DFT results

* monoclinic AgBi2CuCl8 [P2/c, #13]: r2SCAN V/N 24 Å^3/atom
* cubic Ti4Co7Si4 [P-43m, #215]: r2SCAN V/N 12 Å^3/atom
* (10-17) rhombohedral TlScO3 surface [R-3, #148]: r2SCAN E_surf 1.0 J/m²
* cubic Mn2TaSi [Fm-3m, #225]: r²SCAN+rVV10 site magnetic moment (max.) 0.64 Bohr magnetons, magnetization 0.24 T, magnitude of the spin polarization at the Fermi level 100 %, energy change from FM to the most stable non-FM ordering 41 meV per magnetic atom
* (1 1 1) orthorhombic Zr2Fe3Ni surface [Pmma, #51]: r2SCAN vacuum work function 3.8 eV
* rhombohedral Na3AuRu4O12 [R3, #146]: r2SCAN ΔEf -1.2 eV atom⁻¹
* tetragonal Mn4Pd [I4/m, #87]: r2SCAN shear modulus 55 GPa, modulus of elasticity in tension 138 GPa
* rhombohedral Cu2ReCl6 [R-3, #148]: optB88-vdW total magnetic moment per atom 0.0 μ_B/atom
* tetragonal Zr3P [P42/n, #86]: r2SCAN shear modulus 69 GPa, modulus of elasticity in tension 175 GPa
* orthorhombic Sr4LaThW4N12 [Cmmm, #65]: r2SCAN total magnetic moment per atom 0.0 μ_B/atom
* hexagonal PrCuO2 [P63/mmc, #194]: r2SCAN shear modulus 27 GPa, modulus of elasticity in tension 75 GPa
* orthorhombic CsRbSn2P2 [Pmc21, #26]: r2SCAN V/N 35 Å^3/atom
* tetragonal CsPt8Si8 [P4/m, #83]: r2SCAN bulk modulus K 130 GPa
* tetragonal TiV2O6 [P42/mnm, #136]: r²SCAN+U V/N 10 Å^3/atom
* tetragonal FeOsAl4 [I41/amd, #141]: r2SCAN shear modulus 135 GPa, modulus of elasticity in tension 326 GPa
* Sr8Ca7AgO16 [C2/m]: r²SCAN0 crystallographic density Dx 4.54 g/cm^3, energy above the convex hull of competing phases 72 meV atom⁻¹
* (0 1 0) orthorhombic GdHfO2N surface [Pnma, #62]: r2SCAN E_surf 1.4 J/m²
* monoclinic BeGaAlSiN4 [Pc, #7]: r2SCAN crystallographic density Dx 4.13 g/cm^3, energy above the convex hull of competing phases 17 meV atom⁻¹, energy of cohesion 5.51 eV atom⁻¹
* triclinic Ba3V6O17(O2) [P1, #1]: r²SCAN0 ΔEf -2.7 eV atom⁻¹
* triclinic Zr11VO24 [P1, #1]: r²SCAN+U crystallographic density Dx 5.67 g/cm^3, energy above the convex hull of competing phases 21 meV atom⁻¹
* triclinic PtCu8 [P-1, #2]: r2SCAN calculated energy gap 0.0 eV
* monoclinic BaMo3(OH)S3 [P21/m, #11]: r²SCAN, with faces that a learned potential relaxed and DFT didn't 5 nm particle formation energy from slabs optimized with a machine learning potential rather than DFT -1.189 eV atom⁻¹
* hexagonal CaAl12O19 [P63/mmc, #194]: r2SCAN V/N 9 Å^3/atom
* ZnIn2GeP4 [I-42m], (102) surface, slab: large: the study of adsorption in HSE06+D4 (starting from r²SCAN+rVV10's structures) energy change on hydrogen adsorption using the HSE06 hybrid functional with Grimme's D4 dispersion -0.39 eV
* hexagonal Ba3O2(O2) [P63/mmc, #194]: r2SCAN shear modulus 15 GPa, modulus of elasticity in tension 42 GPa
* orthorhombic ZnBeSe2 [Pmn21, #31], start: r²SCAN, carriers: holes: G0W0 from r²SCAN, with spin-orbit coupling where it matters, at 300 K DOS mass of holes mdh from G0W0 quasiparticle bands 0.72 m_e
* BaW32Al4Ge4B32 [Cmmm]: r2SCAN crystallographic density Dx 13.39 g/cm^3, energy of cohesion 6.95 eV atom⁻¹, total density of states (TDOS) at EF 0.289 per eV per atom
* orthorhombic ScGe3 [Cmcm, #63]: PBEsol bulk modulus K 89 GPa
* ZrNTe [P4/nmm]: r2SCAN total magnetic moment per atom 0.0 μ_B/atom
* cubic Na4Al3Ge3HO12 [P-43n, #218]: r2SCAN calculated energy gap 4.0 eV
* (1 1 2) tetragonal Pt2CuAl surface [P4/mmm, #123]: r2SCAN vacuum work function 4.8 eV
* trigonal ScHf8Mo4Sn3B20 [P-3m1, #164]: r2SCAN V/N 11 Å^3/atom